Simulation summary

Task: estimate the HSE06 result for the complex formed by a C dopant on an O site and a N dopant on an O site in monoclinic hafnium oxide (space group P2$_{1}$/c, no. 14) (charge +2, spin 1/2, on the O site with 3 Hf at a mean 2.08 Å and the O site with 3 Hf at a mean 2.08 Å, about C1 symmetry, nucleus: Hf with 6 O at 2.03 to 2.21 Å and 1 N at 2.37 Å, 3.5 Å from the atom with the most spin) (remark: hardly checked against measurements for such a metal; the orbital term is left out, and may be large; the isotropic part lacks core polarization).
Answer: ¹⁷⁷Hf A-tensor eigenvalue of smallest magnitude 5.29 MHz, ¹⁷⁷Hf A-tensor eigenvalue of intermediate magnitude 5.64 MHz and ¹⁷⁷Hf A-tensor eigenvalue of largest magnitude 10.0 MHz